Simulation summary

Calculations on a Si dangling bond (backed by three Si, a centre of the Pb family) near the interface of SiO2 on Si(001) (model 3) (0.9 Å into the Si from interface 1, total charge 0, reaction: Si-H + H′2 → Si-H′ + HH′) with r2SCAN meta-GGA (remark: one path at one site in one model; the same calculation in HSE06 missed its lab check) yield an E_a (forward) of 2.57 eV, an E_TS − E_FS of 2.44 eV and a reaction energy ΔE_r (E_FS − E_IS) of 0.13 eV.

Calculations on a Ga DB backed by three As atoms near the In0.5Ga0.5As(110)/Al2O3 interface (0.8 Å into the In0.5Ga0.5As from interface 2, the lower (110) face of In0.5Ga0.5As against Al2O3, total charge 0, reaction: Ga-H → bare Ga + H in a nearby bond) with HISS (remark: one path at one site in one model; the bonds that change differ from those named; not checked against measurements) yield an E_a (forward) of 1.68 eV.